Calculations on the reaction SiH3(g) + Cl* → SiH3Cl(g) (abstraction by a radical) at a surface Si atom on chlorine-passivated silicon (001) surface with 2×1 periodicity (A = 2.36 nm² per surface cell) with RPBE//r2SCAN+rVV10 (remark: r2SCAN+rVV10 missed its lab check on barriers; a barrierless path may exist) yield an activation energy from the adsorbed state of 0.14 eV, a ΔETS with reactants at infinite separation as reference of 0.20 eV, an energy barrier of the reverse surface reaction, from adsorbed products of 0.78 eV and an overall energy barrier including desorption (largest rise from any state to a later one) of 0.20 eV.

Calculations on the reaction O-H* + O-BCl2* → (O)2BCl* + HCl (later ligand exchange; following O-H* + BCl3 → O-BCl2* + HCl; the grafted B is bonded to one O of the surface) on low-cristobalite SiO2(101) with 4.9 single silanol groups per square nanometre (A = 1.63 nm² per surface cell) with HSE06-D3(BJ)//r2SCAN+rVV10 (remark: r2SCAN+rVV10 missed its lab check on barriers) yield a reaction barrier of 0.85 eV and an energy barrier of the reverse surface reaction, from adsorbed products of 0.71 eV.